| Crystal | Space group | System | Functional | Remark | Result | measured |
|---|---|---|---|---|---|---|
| spinel ZFO | Fd-3m, #227 | - | PBE+U | - | total magnetic moment per atom 0.00 μ_B/atom | - |
| Pb2TiZrO6 | P4/mmm, #123 | - | r2SCANh | - | theoretical minimum direct band gap 3.395 eV | - |
| GaAl5As6 | Pm | - | DFT (PBEsol) | - | mass density 3.953 g/cm3; mean nearest-neighbour distance 2.458 Å; lattice parameter along the a axis 6.952 Å; lattice parameter b 4.020 Å; c-axis length 9.834 Å; conventional unit-cell parameter β 90.05 degrees | - |
| Ir2Pd | I4/mmm, #139 | (001)-plane biaxial strain: -1.6% | PBE+SOC | - | density of states N(E) averaged over approximately E_F ± 0.2 eV 1.208 states/eV per atom; mean magnitude of the group velocity on the Fermi surface 3.799 10⁵ m/s | - |
| BFN | P4/mmm, #123 | ε = +3% along [100], all other strain components zero | CHGNet 0.3.0 (machine-learned potential) | not the ground state | E(ε) − E(0) 9.058 meV atom⁻¹; applied uniaxial stress (σ > 0 for tension) 6.793 GPa | - |
| willemite-II Si3N4 | I-43d | +1.6% uniaxial strain along [001] | DFT (PBE) | doubtful | directional harmonic mean hole mass ⟨1/m_h*⟩⁻¹ 1.351 m_0 | - |
| ScIn2GaO6 | R3 | +3% biaxial strain in the (10-10) plane | DFT (PBEsol) | - | c-axis length 14.60 Å; mass density 6.049 g/cm3; mean nearest-neighbour distance 2.053 Å; minimum distance from Ga to its nearest neighbors 1.969 Å; maximum first-shell bond length around gallium 2.149 Å; ε_zz (z normal to the (10-10) plane) -2.585 % | - |
| zinc-blende lithium bromide | - | - | GW (G₀W₀@PBE) | - | theoretical minimum direct band gap 7.547 eV | LiBr (NaCl structure, Fm-3m): band gap = 7.6 eV |
| SnSi3 | R3, #146 | constrained to the GeSi3 lattice | DFT (PBE) | doubtful: the gap is so narrow that the bands may be crossed or inverted | theoretical minimum direct band gap 0.622 eV | - |
| Ca2SnPI3 | P4/mmm, #123 | - | r2SCAN meta-GGA | - | mass density 4.232 g/cm3; mean nearest-neighbour distance 3.095 Å; lattice parameter along the a axis 6.224 Å; c-axis length 6.183 Å; mean I-site bond distance (CN = 4) 3.105 Å | - |
| titania | Fm-3m, #225 | constrained to the HfO2 lattice | AM05 | - | elastic stiffness constant C11 408.2 GPa; elastic stiffness constant C12 -16.06 GPa; elastic stiffness constant C44 -1.04 GPa | - |
| MgZn4O5 | R3m | +4.5% biaxial strain in the (0001) plane | DFT (PBE) | - | ε_zz (z normal to the (0001) plane) -3.194 % | - |
| PbZnSe2 | P3m1, #156 | - | DFT (PBEsol) | - | volume 28.9 Å³/atom | - |
| LaZnNO | P4/nmm, #129 | - | GW (G₀W₀@PBEsol) | - | theoretical minimum direct band gap 2.305 eV | - |
| rock-salt titanium mononitride | Fm-3m, #225 | - | revPBE | - | bulk modulus K 269 GPa | bulk modulus = 318 GPa (rock-salt) |
| LiBaLaTeO6 | F-43m, #216 | under 16 GPa | PET-OMAD-S (machine-learned potential) | - | volume 11.7 Å³/atom | - |
| Zn3SSe2 | Imm2, #44 | - | Stillinger-Weber (force field) | - | volume 21.9 Å³/atom | - |
| TmTb2Co3Al8 | Immm, #71 | - | DFT (PBE) | - | lattice parameter along the a axis 4.196 Å; lattice parameter b 9.666 Å; c-axis length 12.19 Å | - |
| Bi4Se3Te3 | C2, #5 | - | DFT (PBEsol) | - | mass density 7.885 g/cm3; mean nearest-neighbour distance 2.853 Å; lattice parameter along the a axis 11.07 Å; lattice parameter b 7.716 Å; c-axis length 7.485 Å; conventional unit-cell parameter β 106.5 degrees | - |
| Cd3SeTe2 | Cm, #8 | +0.5% strain applied along the [001] axis | DFT (PBEsol) | - | E(ε) − E(0) 0.040 meV atom⁻¹; applied uniaxial stress (σ > 0 for tension) 0.119 GPa | - |
| VSnSe4 | - | 2D sheet, -0.8% equibiaxial in-plane strain | DFT (PBEsol) | - | mean nearest-neighbour distance 2.511 Å; thickness between the outermost atoms 3.150 Å; minimum distance from Se to its nearest neighbors 2.454 Å; maximum first-shell bond length around selenium 2.717 Å | - |
| Cd2Zn2SeSTe2 | P3m1 | on the lattice of Hg2Zn2SeSTe2 | optB88-vdW+U | - | theoretical energy band gap 0.54 eV | - |
| La3FeAl2O9 | P4/mmm, #123 | - | DFT-LDA | - | density of states N(E) averaged over approximately E_F ± 0.4 eV 0.187 states/eV per atom; spin polarization P close to the Fermi level -55.81 % | - |
| Y2GeSiO7 | Cm | -1% biaxial strain in the (001) plane | DFT (PBEsol) | - | E(ε) − E(0) 1.612 meV atom⁻¹; average in-plane normal stress (+ tensile, − compressive) -1.804 GPa | - |